Computed values

When KTaV2O8 in P-3m1 (spin-unpolarized) is calculated with DFT-r2SCAN, the shear modulus is 26 GPa and the Young's modulus is 65 GPa.